Simulation summary

magnesium on the aluminum site near the interface of a-Al2O3 on a-InGa3Zn2O8, distance to interface 1 = 0.0 Å, in a-InGa3Zn2O8, O coordination number 5 by r2SCAN (remark: one site in one model; one charge is only metastable; the glass itself may hold the carrier; involves a charge at which the stack's own anions bond to each other; the same calculation in HSE06 missed its lab check) → (+1/-1) charge transition level above the a-InGa3Zn2O8 VBM -0.04 eV